Within DFT-r2SCAN, TiV2Pt (P42/mmc) is found to have a DOS at the Fermi level of 0.73 per eV per atom.
triclinic Rh2Pd13 (P-1) was studied in DFT-r2SCAN, where its DOS at the Fermi level equals 0.98 per eV per atom.